Calculated properties

crystal & symmetry & method & E_coh (SOC) [eV/atom] & measured \\
\hline
Ca₂LaTaN₄ & Pmn2₁ & r²SCAN & 5.83 & - \\
Li₈TaO₆ & P-1 & r²SCAN & 4.66 & - \\
Na₃Ca₂TaO₆ & Fddd & r²SCAN & 5.43 & - \\
pyrochlore Y₂Hf₂O₇ & Fd-3m & r²SCAN & 7.48 & - \\
pyrochlore Y₂Pt₂O₇ & - & r²SCAN & 5.75 & - \\
Na5OsO6 & C2/m & r²SCAN & 4.14 & - \\
YWN₃ & Cmcm & r²SCAN & 6.39 & - \\
La2Hf2O7 & P21 & r²SCAN & 7.41 & - \\
Sc₆IrO₁₂ & R-3 & r²SCAN & 6.59 & - \\
Hf₂(CN₂)N₂ & P-3m1 & r²SCAN & 6.83 & - \\
CuScHfS₄ & Imma & r²SCAN & 5.32 & - \\
AlTa₂O₆ & P4₂/mnm & r²SCAN & 7.03 & - \\
Na2PtO2 & Immm & r²SCAN & 3.84 & - \\
CaTaO₂N & Pmc2₁ & r²SCAN & 6.68 & - \\
WOCl₄ & I4 & r2SCAN+rVV10 & 4.09 & - \\
Na₂PtH₄ & I4/mmm & r²SCAN & 2.82 & - \\
MgTa2O6 & Pmn21 & r²SCAN & 6.81 & - \\
double perovskite NaLaMgWO₆ & C2/m & r²SCAN & 6.03 & - \\
Ca₃IrO₆ & P2₁/c & r²SCAN & 5.34 & - \\
Na2PtC2 & P-3m1 & r²SCAN & 4.62 & - \\
KTaB₂O₆ & Pmn2₁ & r²SCAN & 6.55 & - \\
double perovskite La₂MgHfO₆ & - & r²SCAN & 6.88 & - \\
LaTaO4 & C2/c & r²SCAN & 7.30 & - \\
Ir2S3 & Pbcn & r²SCAN & 4.81 & cohesive energy 5.06 eV per atom \\
Ca₄PtO₆ & R-3c & r²SCAN & 5.36 & - \\
Fe₂HfSi & Fm-3m & r²SCAN & 5.30 & - \\
PtP₂O₆ & Pmna & r²SCAN & 5.04 & - \\